First-principles data

When Lu₂TeS in R-3m, No. 166 is calculated with DFT (PBEsol), the C13 is 64.41 GPa, the C33 is 143.0 GPa, the C44 is 66.15 GPa, the Poisson's ratio (Voigt–Reuss–Hill average) is 0.309, the v_L (polycrystal) is 3.816 km/s and the polycrystalline transverse sound velocity is 2.005 km/s.
We ran DFT (PBEsol) on CsNaMg₂P₂ in P4mm, No. 99 and found that its C13 is 13.11 GPa, its C33 is 26.98 GPa, its C44 is 6.26 GPa, its Poisson's ratio (Voigt–Reuss–Hill average) is 0.260, its v_L (polycrystal) is 3.871 km/s and its polycrystalline transverse sound velocity is 2.204 km/s.
We ran DFT (PBEsol) on Mo₂IrO₆ in P-3m1, No. 164 (remark: not the ground state) and found that its C13 is 206.6 GPa, its C33 is 485.5 GPa, its C44 is 151.3 GPa, its largest on-site spin moment is 1.293 μ_B, its Poisson's ratio (Voigt–Reuss–Hill average) is 0.348 and its v_L (polycrystal) is 6.821 km/s.
We ran r2SCAN+D3(BJ) on Sc₂SSe₂ in R3m, No. 160 and found that its C13 is 13.69 GPa, its C33 is 47.24 GPa, its C44 is 12.25 GPa and its Poisson's ratio (Voigt–Reuss–Hill average) is 0.246.
When YIrP in P-6m2, No. 187 is calculated with vdW-DF2, the C13 is 74.35 GPa, the C33 is 124.8 GPa, the C44 is 36.84 GPa, the Poisson's ratio (Voigt–Reuss–Hill average) is 0.360, the v_L (polycrystal) is 4.377 km/s and the polycrystalline transverse sound velocity is 2.047 km/s.
When FeNi₅ in P-62m, No. 189 is calculated with DFT (PBEsol), the C13 is 133.8 GPa, the C33 is 412.9 GPa, the C44 is 76.84 GPa, the largest on-site spin moment is 2.735 μ_B, the Poisson's ratio (Voigt–Reuss–Hill average) is 0.316 and the v_L (polycrystal) is 6.192 km/s.
When Li₃VS₃Te in R3m, No. 160 is calculated with DFT (PBEsol), the C13 is 9.17 GPa, the C33 is 12.53 GPa, the C44 is 8.75 GPa, the Poisson's ratio (Voigt–Reuss–Hill average) is 0.314, the v_L (polycrystal) is 2.795 km/s and the polycrystalline transverse sound velocity is 1.454 km/s.
When NdSb2O4Cl in P4/mmm is calculated with DFT (PBEsol), the C13 is 41.37 GPa, the C33 is 101.7 GPa, the C44 is 23.96 GPa, the largest on-site spin moment is 2.784 μ_B, the Poisson's ratio (Voigt–Reuss–Hill average) is 0.290 and the v_L (polycrystal) is 4.660 km/s.
We ran r2SCAN meta-GGA on SrPbMgH₆ in P3m1, No. 156 and found that its C13 is 18.18 GPa, its C33 is 70.13 GPa, its C44 is 20.89 GPa, its Poisson's ratio (Voigt–Reuss–Hill average) is 0.214, its v_L (polycrystal) is 3.666 km/s and its polycrystalline transverse sound velocity is 2.210 km/s.
When HfPdCu in I4mm, No. 107 is calculated with DFT (PBEsol), the C13 is 121.2 GPa, the C33 is 310.4 GPa, the C44 is 68.16 GPa and the Poisson's ratio (Voigt–Reuss–Hill average) is 0.336.
We ran r2SCAN+D3(BJ) on Rn in P6₃/mmc, No. 194 and found that its C13 is 1.40 GPa, its C33 is 7.01 GPa, its C44 is 1.69 GPa and its Poisson's ratio (Voigt–Reuss–Hill average) is 0.249.
When LaSiNbO₆ in P-31c, No. 163 is calculated with HSE06 hybrid DFT, the C13 is 102.0 GPa, the C33 is 209.8 GPa, the C44 is 60.21 GPa, the Poisson's ratio (Voigt–Reuss–Hill average) is 0.324, the v_L (polycrystal) is 7.001 km/s and the polycrystalline transverse sound velocity is 3.575 km/s.
When RbK4CuSb2 in R-3m is calculated with r2SCAN meta-GGA, the C13 is 4.97 GPa, the C33 is 44.04 GPa, the C44 is 1.15 GPa and the Poisson's ratio (Voigt–Reuss–Hill average) is 0.360.
We ran DFT (PBEsol) on MgCd₃Zn₂S₆ in P3m1, No. 156 (using the MgCd₃Zn₂Se₆ cell parameters) and found that its C13 is 14.40 GPa, its C33 is 73.17 GPa, its C44 is 19.17 GPa, its Poisson's ratio (Voigt–Reuss–Hill average) is 0.234, its v_L (polycrystal) is 4.071 km/s and its polycrystalline transverse sound velocity is 2.400 km/s.
When SrLu₂HfO₆ in R-3, No. 148 (using the SrLa₂HfO₆ cell parameters) is calculated with DFT (PBEsol), the C13 is 26.91 GPa, the C33 is 163.7 GPa, the C44 is 41.98 GPa, the Poisson's ratio (Voigt–Reuss–Hill average) is 0.230, the v_L (polycrystal) is 4.611 km/s and the polycrystalline transverse sound velocity is 2.729 km/s.
When Cs₂NaP in P6₃/mmc, No. 194 is calculated with DFT-LDA (remark: doubtful: it relaxed to a cell whose proportions differ from the given one's by over 8%), the C13 is 13.10 GPa, the C33 is 15.56 GPa, the C44 is 13.71 GPa, the Poisson's ratio (Voigt–Reuss–Hill average) is 0.264, the v_L (polycrystal) is 2.755 km/s and the polycrystalline transverse sound velocity is 1.559 km/s.
We ran DFT (PBEsol) on CaCuAs in P-6m2, No. 187 and found that its C13 is 26.48 GPa, its C33 is 105.5 GPa, its C44 is 31.55 GPa, its Poisson's ratio (Voigt–Reuss–Hill average) is 0.253, its v_L (polycrystal) is 5.078 km/s and its polycrystalline transverse sound velocity is 2.921 km/s.
We ran HSE06 hybrid DFT on Au₂AgSn in P4/mmm, No. 123 and found that its C13 is 91.66 GPa, its C33 is 113.5 GPa, its C44 is 34.59 GPa and its Poisson's ratio (Voigt–Reuss–Hill average) is 0.425.
We ran HSE06 hybrid DFT on Ca₂SnTe₃ in P-3m1, No. 164 and found that its C13 is 29.18 GPa, its C33 is 65.83 GPa, its C44 is 34.21 GPa, its Poisson's ratio (Voigt–Reuss–Hill average) is 0.244, its v_L (polycrystal) is 3.876 km/s and its polycrystalline transverse sound velocity is 2.256 km/s.
We ran r2SCAN meta-GGA on ZrMn₆GaSi₅ in P-6m2, No. 187 and found that its C13 is 70.62 GPa, its C33 is 373.8 GPa, its C44 is 110.6 GPa, its largest on-site spin moment is 2.323 μ_B, its Poisson's ratio (Voigt–Reuss–Hill average) is 0.208 and its v_L (polycrystal) is 7.344 km/s.
When NbPt₂Ni in I4/mmm, No. 139 is calculated with DFT (PBEsol), the C13 is 208.1 GPa, the C33 is 401.4 GPa, the C44 is 140.2 GPa, the Poisson's ratio (Voigt–Reuss–Hill average) is 0.308, the v_L (polycrystal) is 5.226 km/s and the polycrystalline transverse sound velocity is 2.755 km/s.
We ran r2SCAN meta-GGA on Mg₂AuAlTe₄ in I-42m, No. 121 and found that its C13 is 38.33 GPa, its C33 is 59.31 GPa, its C44 is 20.97 GPa, its Poisson's ratio (Voigt–Reuss–Hill average) is 0.340, its v_L (polycrystal) is 3.620 km/s and its polycrystalline transverse sound velocity is 1.781 km/s.
When MnFe₂PdCo₂ in P4mm, No. 99 is calculated with DFT (PBEsol) (remark: doubtful: it relaxed to a cell whose proportions differ from the given one's by over 8%), the C13 is 175.5 GPa, the C33 is 254.0 GPa, the C44 is 122.0 GPa, the largest on-site spin moment is 3.382 μ_B, the Poisson's ratio (Voigt–Reuss–Hill average) is 0.310 and the v_L (polycrystal) is 5.834 km/s.
When TlMnF6 in R-3 is calculated with DFT (PBEsol), the C13 is 7.43 GPa, the C33 is 35.32 GPa, the C44 is 24.79 GPa, the largest on-site spin moment is 2.558 μ_B, the Poisson's ratio (Voigt–Reuss–Hill average) is -0.112 and the v_L (polycrystal) is 2.057 km/s.